- InGaZnO4 in the amorphous state, O atom (bonded to 4 Zn at 1.90 to 2.04 Å), quenched sample no. 2, free of defects: r2SCAN meta-GGA (remark: such values missed their lab check; a learned potential made the glass) ¹⁷O quadrupole coupling constant (C_Q) 2.35 MHz, asymmetry parameter of the nuclear quadrupole interaction 0.81